First-principles data

Within LDA, La- and Ta-codoped o-Hf0.5Zr0.5O2 (Pca2₁), La at 12.5% and Ta at 12.5% of the cation sublattice (fully relaxed (zero stress), one Hf12Zr12La4Ta4O64 SQS realization, single ferroelectric domain, Voigt axes 1 ∥ long lattice vector and 3 ∥ P counted from fluorite) (remark: not checked against measurements) is found to have a stiffness coefficient C11 of 281 GPa, a stiffness coefficient C22 of 372 GPa, a stiffness coefficient C33 of 350 GPa, a stiffness coefficient C23 of 133 GPa, a stiffness coefficient C13 of 90 GPa and a stiffness coefficient C12 of 122 GPa.

An O atom (bonded to 1 Ga and 2 Zn; 3.29 Å from the defect) at an O vacancy holding one H (charge +1; as H on metal; the missing O was bonded to 1 In and 3 Zn; nearest metals Zn at 1.9 Å, In at 1.9 Å, Zn at 2.0 Å, Zn at 3.1 Å and Zn at 3.2 Å) in amorphous InGaZnO4 of low density (4.75 g/cm³) was studied in LAK on r2SCAN geometries (remark: such values missed their lab check; a learned potential made the glass), where its ¹⁷O quadrupole coupling C_Q (eQV_zz/h) equals 4.33 MHz.